DFT results

| compound | symmetry | method | net magnetic moment [μB per atom] |
|---|---|---|---|
| rubidium manganese indium oxide (Rb6MnInO6) | P-1, #2 | r²SCAN+U | 0.00 |
| CaThNb2O8 | I-4 | DFT (r2SCAN) | 0.00 |
| sodium indium chloride (NaIn3Cl4) | R3m, #160 | r²SCAN+rVV10 | 0.00 |
| magnesium aluminum nitride (Mg2AlN2) | P-3m1, #164 | r²SCAN+rVV10 | 0.00 |